DFT results

crystal	case	functional	remark	result
low-density a-InGaZnO4 model with ρ = 4.75 g·cm⁻³	O atom (bonded to 3 In; 3.08 Å from the defect) at an O vacancy (charge 0; the missing O was bonded to 3 In; nearest metals In at 1.8 Å, In at 1.9 Å, In at 2.3 Å, Ga at 3.2 Å and Zn at 3.6 Å)	HSE06 on r2SCAN geometries	such values missed their lab check; a learned potential made the glass	¹⁷O NMR quadrupolar coupling parameter C_Q 6.21 MHz
amorphous SiO2 with 4.1 OH per nm², carrying the product of O-H* + MoCp2H2 → O-MoH(C5H5)2* + H2	reaction MoH(C5H5)2* + H2 → MoH2(C5H5)2* + H* (with that H on an atom that held the fragment), surface cell area 1.45 nm², p = 10 Pa	transition-state theory on optB88-vdW//r2SCAN+rVV10	not checked against measurements; a product has no bond to the surface, and might desorb; an approximate top, which may be no true saddle; one patch of a glass that a learned potential made; other bonds change too; the precursor's own reaction is doubtful; the slab has a lower form	log10(k_−1/s⁻¹) for the reverse step at 250 °C 3.0